CuHg3AlO5 in P1; r2SCAN+rVV10; mean atomic volume 14.4 Å3/atom
MnV4O5 in P63/mmc; r2SCAN+U; B_0 180 GPa
Ni2CoS6 in Pbca; r2SCAN meta-GGA; B_0 99 GPa
ZrMo2O7 in P-1; r2SCAN+rVV10; mean atomic volume 12.0 Å3/atom
Pt2TiGe in Pnma; r2SCAN meta-GGA; net magnetization 0.00 μB/atom
Ca2Sn (dicalcium stannide) in P-62m; r2SCAN meta-GGA; calculated min. direct gap 0.26 eV [experimental value: Ca2Sn (PbCl2 type, Pnma): band gap 0.9 eV]
Fe3O2F5 in P21/c; HSE06 hybrid DFT; mean atomic volume 11.7 Å3/atom
Hg4SiO4 in C2/c; r2SCAN+rVV10; formation energy -1.20 eV atom⁻¹
HfTiWAu in P4/nmm; r2SCAN meta-GGA; energy relative to the most stable decomposition products 101 meV/atom; N(E_F) 0.73 per eV per atom
Hf2Mo2N in R-3m; r2SCAN meta-GGA; density 11.91 g/cc; energy relative to the most stable decomposition products 329 meV/atom; E_coh 6.30 eV atom⁻¹; N(E_F) 0.65 per eV per atom
BaMnNi3ZnInGeAs in P4/nmm; r2SCAN meta-GGA; formation energy -0.46 eV atom⁻¹
CuF (copper(I) fluoride) in P3121; r2SCAN+U; density 5.64 g/cc
Co10Ni2Pd4N3 in I4/mmm; r2SCAN meta-GGA; net magnetization 1.10 μB/atom
YVO4 (yttrium orthovanadate) in P21/c, (120) surface; r2SCAN meta-GGA; specific surface energy 0.66 J m⁻²
Chevrel-phase SnMo6S8; the RPA on formation and cohesion (on r2SCAN's orbitals); E_coh (RPA) 4.93 eV atom⁻¹
LiTa12O12 in Im-3m; r2SCAN meta-GGA; density 13.03 g/cc; energy relative to the most stable decomposition products 104 meV/atom; E_coh 7.32 eV atom⁻¹; N(E_F) 0.29 per eV per atom